With r2SCAN+D3(BJ), we obtain for In8TeS3Se4 (P3m1) (uniaxial [1-100] strain of -1%) an a of 3.978 angstrom, a lattice constant c of 33.66 angstrom, a crystal density of 5.215 g cm⁻³, a mean NN distance of 2.619 angstrom, a shortest Se–neighbor distance in the first coordination shell of 2.633 angstrom and a longest Se–neighbour distance in the first coordination sphere of 2.640 angstrom.
With r2SCAN, we obtain for the titanium niobium germanide Ti2NbGe6 (C222) (under biaxial strain of -3% in the (010) plane) an a of 4.794 angstrom, a unit-cell parameter b of 8.664 angstrom, a lattice constant c of 6.567 angstrom, a crystal density of 7.602 g cm⁻³, a mean NN distance of 2.601 angstrom and a shortest Ge–neighbor distance in the first coordination shell of 2.596 angstrom.
With PBE, we obtain for the barium tantalum oxide BaTaO3 (Pm-3m) (under biaxial strain of +3% in the (111) plane) an a of 4.167 angstrom, a crystal density of 8.423 g cm⁻³, a mean NN distance of 2.245 angstrom, a shortest Ba–neighbor distance in the first coordination shell of 2.892 angstrom, a longest Ba–neighbour distance in the first coordination sphere of 3.001 angstrom and a (111) out-of-plane strain of -2.670 %.
With PBE, we obtain for Pb3Ge13 (P3m1) (at 2 GPa) an a of 4.172 angstrom, a lattice constant c of 27.85 angstrom, a crystal density of 6.195 g cm⁻³, a mean NN distance of 2.521 angstrom, a shortest Ge–neighbor distance in the first coordination shell of 2.449 angstrom and a longest Ge–neighbour distance in the first coordination sphere of 2.761 angstrom.
With PBEsol, we obtain for AuCuSn8 intermetallic (C222) an a of 6.437 angstrom, a unit-cell parameter b of 11.61 angstrom, a lattice constant c of 6.452 angstrom, a crystal density of 8.337 g cm⁻³ and a mean NN distance of 2.772 angstrom.
Calculations on WC-type hafnium monosulfide with PBE yield an a of 3.392 angstrom, a lattice constant c of 3.446 angstrom, a crystal density of 10.18 g cm⁻³, a mean NN distance of 2.609 angstrom and a smallest separation between any hafnium atom and another atom of 2.609 angstrom. Experiment gives it a = 3.375, c = 3.435 Å (hexagonal).
With PBE, we obtain for delta-tungsten mononitride (under biaxial strain of +1.2% in the (0001) plane) an a of 2.906 angstrom, a lattice constant c of 2.880 angstrom, a crystal density of 15.60 g cm⁻³, a mean NN distance of 2.211 angstrom, a shortest W–neighbor distance in the first coordination shell of 2.211 angstrom and a longest W–neighbour distance in the first coordination sphere of 2.211 angstrom. Experiment gives unstrained WN (hexagonal, P-6m2) a density of 15940 kg/m³. Experiment gives unstrained WN (simple hexagonal, P-6m2) a = 2.893, c = 2.826 Å (298 K).
Calculations on AgCu2Sn intermetallic (F-43m) with PBE yield an a of 6.402 angstrom, a crystal density of 8.952 g cm⁻³ and a mean NN distance of 2.772 angstrom.